dissociation of adsorbed N₂O into N₂* and O* on Ru(0001) carrying 0.6 p-cymene per nm², 1.59 nm² cell, cymene: p-cymene
functional: harmonic transition-state theory on optB88-vdW//rev-vdW-DF2
remark: the same calculation in rev-vdW-DF2 missed its lab check on clean surfaces' barriers; any barrier to entering the layer is left out
log10 of the reactive sticking probability at 300 °C, assuming no blocking by the layer: 0.0

reaction Mo(CH2CHCH2)Cp(CO)2* → Mo(CH2CCH2)Cp(CO)2* + H* on Mo(321) precovered with 1.8 CH2CHCH2 per nm², 1.67 nm² cell
functional: harmonic transition-state theory on rev-vdW-DF2
remark: this method missed its lab check on clean surfaces' barriers; the layer rearranges into a higher form than its reference, and a lower one may exist; the search may have missed a lower arrangement of the layer; may be too fast, as any rise to the separated fragments isn't counted
log10 of the reactive sticking probability at 300 °C, assuming no blocking by the layer: 0.0

reaction Ir(acac)3* → Ir(CH₃C(O)CC(CH₃)O)(acac)2* + H* on Ir(211) precovered with 4.4 Al per nm², 1.82 nm² cell, acac: acetylacetonate
functional: harmonic transition-state theory on RPBE//rev-vdW-DF2
remark: may be too fast, as any rise to the separated fragments isn't counted
base-10 logarithm of the reactive sticking coefficient at 300 °C: -17.7

Rh(CH₂CHCH₂)₃* dissociation into Rh(CH₂CHCH₂)₂* and CH₂CHCH₂* on Rh(211) with 7.3 preadsorbed CO per nm², 1.78 nm² cell
functional: harmonic transition-state theory on r2SCAN+rVV10//rev-vdW-DF2
remark: the same calculation in rev-vdW-DF2 missed its lab check on clean surfaces' barriers; any barrier to entering the layer is left out; the slab's lower magnetic state isn't used; may be too fast, as any rise to the separated fragments isn't counted
log10 of the reactive sticking probability at 300 °C, assuming no blocking by the layer: 0.0